Simulation summary

splitting of CHNC(CH3)NC* into co-products CH3CNCH* and CN* on the (111) face of iridium; rev-vdW-DF2; N-C separation at the saddle point for the dissociating bond 2.05 angstrom; magnitude of the TS imaginary frequency with the slab atoms held fixed 354 cm⁻¹; net atomic Bader charges summed over the adsorbate in the transition state -0.60 e; ZPE correction to the forward barrier -0.09 eV
amorphous In-Ga-Zn-O (In:Ga:Zn = 1:2:1), O atom (bonded to 2 Ga and 1 Zn; 2.88 Å from the defect) at an O vacancy holding one H (charge +1; as H on metal; the missing O was bonded to 1 In, 1 Ga and 1 Zn; nearest metals Ga at 1.7 Å, Zn at 1.9 Å, In at 2.9 Å, Zn at 3.5 Å and Ga at 3.5 Å); LAK on r2SCAN geometries (remark: such values missed their lab check; a learned potential made the glass; includes a lasting rearrangement of the glass); ¹⁷O quadrupolar coupling constant C_Q 4.45 MHz
Si (space group #227), interstitial cobalt atom at a pure-edge Lomer dislocation, Burgers vector 1/2⟨110⟩, line along ⟨110⟩, glide plane (001), core structure: 5/7 ring, one defect per 15.4 Å of line; HSE06 on r2SCAN geometries (remark: the same calculation in r2SCAN missed its lab check; the crystal between the cell's cores is strongly sheared); binding energy to the dislocation in charge state +1 (positive = attractive) 0.21 eV; binding energy to the dislocation in charge state 0 (positive = attractive) 0.51 eV
beta-Si3N4, complex of a Si-on-N antisite and a N vacancy defect, charge +2, C1 symmetry, atom: the defect's Si, with 1 N and 3 Si as neighbours; DFT (r2SCAN); ω_E (stiffest axis, all other atoms clamped) 548 cm⁻¹; single-atom vibrational frequency along the axis of intermediate stiffness with all other atoms frozen 539 cm⁻¹; Einstein wavenumber along the softest principal axis (all other atoms fixed) 364 cm⁻¹
reaction OH* → H* + O* on Mo/Si-terminated tetragonal MoSi2(110); rev-vdW-DF2 (remark: not checked against measurements); reaction energy E_rxn, non-interacting separate adsorbates -0.38 eV
YCBr (space group #12), structure optimized with r2SCAN, axes chosen so that c > a > b; DFT-PBEsol (remark: without dispersion, so weakly bound layers or chains may lie too far apart); resistivity-mean free path product ρλ in the constant-λ approximation (from the orientationally averaged conductivity) 25.9 ×10⁻¹⁶ Ω m²
a-SiO2 (4.1 OH/nm²), reaction O-H* + GaMe3 → O-GaMe2* + CH4 (first ligand exchange), calculated in a cell of 1.45 square nanometers; HSE06-D3(BJ)//r2SCAN+rVV10 (remark: r2SCAN+rVV10 missed its lab check on barriers; one patch of a glass that a learned potential made); forward barrier from the adsorbed state 0.37 eV; transition-state energy relative to the separated reactants -0.38 eV; transition-state energy relative to the adsorbed products 1.33 eV; overall E_a (max. rise from any state to a later state, incl. desorption) 0.37 eV
a-GaZnO (Ga:Zn = 5:1), O atom (bonded to 2 Ga at 1.80 to 1.82 Å), non-defective cell, melt-quench realization 2; DFT (r2SCAN) (remark: such values missed their lab check; a learned potential made the glass); ¹⁷O quadrupolar coupling constant C_Q 4.92 MHz; asymmetry η_Q of the quadrupole coupling tensor 0.65